formula; space group; method; C44 [GPa]; polycrystalline Poisson's ratio ν (Hill average); aggregate compressional wave velocity V_P [km/s]; transverse acoustic velocity v_T in polycrystalline form [km/s]; Debye temperature derived from elastic moduli [K]
ScBi₂RuO₆ (scandium bismuth ruthenium oxide); R3; SevenNet-l3i5 (machine-learned potential); 49.51; 0.349; 4.519; 2.176; 306.9